Computed values

crystal & symmetry & method & shortest distance from S to its first shell of neighbours [Å] & longest distance from S to its first shell of neighbours [Å] \\
\hline
monoclinic Cu2SnS3 (dicopper tin trisulfide) & Cc & DFT (PBEsol) & 2.263 & 2.519 \\